Simulation summary

At the r2SCAN+rVV10 level, Cd4Te3Se (I-42m) shows a bulk elastic modulus of 45 GPa.
At the an optimally tuned hybrid with spin-orbit coupling level, chalcopyrite MgSnAs<sub>2</sub> shows a theoretical band-gap energy of 1.34 eV.
At the r2SCAN, against HSE06's band edges level, Mg substituting for Al in Ga<sub>2</sub>Al<sub>4</sub>O<sub>8</sub>(O<sub>2</sub>) (Pnnm, orthorhombic) shows a trap depth of the deepest defect level, relative to the nearest band edge of 1.88 eV and a dopant acceptor level above the VBM of 1.88 eV.
According to r²SCAN, PuNbO<sub>4</sub> (C2/c, monoclinic) has a largest local moment of 4.41 Bohr magnetons, a net magnetization of 0.00 T and a magnetic energy difference ΔE = E<sub>other</sub> − E<sub>FM</sub> (lowest-energy other order) of -2 meV per magnetic atom.
According to r²SCAN, Sc<sub>2</sub>TeS<sub>2</sub> (Immm, orthorhombic) has a total magnetic moment per atom of 0.00 μB per atom.
According to r²SCAN, Fe<sub>3</sub>NiAs<sub>8</sub> (P2/m, monoclinic) (remark: the magnetic order is undecided) has a largest local moment of 1.57 Bohr magnetons, a net magnetization of 0.00 T, a modulus of the electron spin polarization P(E<sub>F</sub>) of 49 % and a magnetic energy difference ΔE = E<sub>other</sub> − E<sub>FM</sub> (lowest-energy other order) of -3 meV per magnetic atom.
According to r²SCAN, the (110) surface of Ag2MgGeS4 (I-4) has an E<sub>surf</sub> of 0.62 J m-2.
According to r²SCAN, yttrium hafnate pyrochlore has an elongation ratio of the Wulff shape of 1, a flatness of the crystal's equilibrium form of 1, a proportion of the equilibrium particle surface occupied by the dominant facet type of 69 %, a ⟨γ⟩_Wulff of 1.272 J m-2, a 5 nm particle formation energy of -3.701 eV atom⁻¹ and a sphericity of the Wulff shape of 0.93.
At the r2SCAN+rVV10 level, Ca<sub>3</sub>SbBr<sub>3</sub> (Pm-3m, cubic) shows an E<sub>form</sub> of -1.94 eV atom⁻¹.
At the r²SCAN level, Cu2InBS4 (I-4) shows a m<sub>h</sub>* along the heaviest direction of 1.52 mₑ, a splitting between the top two valence bands at the VBM of 0.84 eV, a smallest energy separation to the next band among states near the valence band maximum of 0.00 eV and an absolute VBM offset between spin channels of 0.00 eV.
According to r²SCAN, BaAgO<sub>2</sub> (P4/mmm, tetragonal) has a bulk elastic modulus of 96 GPa.
According to r²SCAN, BaPtAs<sub>2</sub> (Cmcm, orthorhombic) has a volume per atom of 23.5 Å3/atom.